DFT results

dried non-crystalline SiO2 with strained, surface-exposed Si and free OH at an areal density of 1.4 nm⁻², O atom (bonded to H and C, and to Si of the surface) of intact adsorbed EtOH, coverage 0.69 per nm² | PBEsol ΔSCF on r2SCAN+rVV10 geometries (remark: not checked against measurements; one small patch, and a learned potential made the glass; the surface is metastable, as it has a lower form) | core-level O 1s binding-energy shift (relative to O bonded to H and C in gaseous EtOH): 2.33 eV
melt-quenched amorphous InGaZnO4 (quench rate 270 K/ps), In atom (bonded to 6 O; 3.59 Å from the defect) at an O vacancy holding one H (charge +1; as H on metal; the missing O was bonded to 2 In, 1 Ga and 1 Zn; nearest metals Ga at 1.8 Å, In at 2.2 Å, In at 2.3 Å, Zn at 2.4 Å and In at 3.6 Å) | HSE06 on r2SCAN geometries (remark: such values missed their lab check, which had only other elements; a learned potential made the glass) | quadrupole coupling constant C_Q of ¹¹⁵In: 101 MHz